[DFT-PBEsol] CsRbPdH4 (P-4n2): ΔH_f = -0.3 eV atom⁻¹